Crystal, Symmetry, System, Method, Remark, Result
hexagonal La2O3, P-3m1, "N on O's site next to Zr on La's site, charge +3, spin 1/2, on the O site with 4 La at a mean 2.39 Å, about C1 symmetry, nucleus: La with 7 O at 2.31 to 2.94 Å and 1 N at 2.70 Å, 2.7 Å from the atom with the most spin", HSE06 hybrid DFT, the isotropic part lacks core polarization, A_iso(¹³⁹La) 31.3 MHz; axial component T of the ¹³⁹La A-tensor (A∥ = a_iso + 2T) 14.0 MHz
zinc-blende GaP, F-43m, "Mg on Ga's site next to a vacancy of Ga, in its lowest form at each charge", HSE06 hybrid DFT, not checked against measurements, "relaxation volume of the defect with charge -2, electron chemical potential at the VBM -14.0 Å^3; defect relaxation volume in charge state -2 at EF = E_CBM -7.6 Å^3; minimum dE_f/dε over defect orientations for biaxial tensile strain in the (001) plane, q = -2, EF at the VBM 22 meV/%; upper bound over defect orientations of the formation energy change per unit tensile biaxial strain in the (001) plane, charge -2, Fermi level at VBM 220 meV/%; strain derivative of the defect formation energy for uniaxial stress along [110] (tensile strain positive), charge state -2, EF at the VBM, minimum over defect orientations -12 meV/%; formation energy change per unit tensile strain under [110] uniaxial stress, highest value over orientations, q = -2, EF at the valence band maximum 227 meV/%"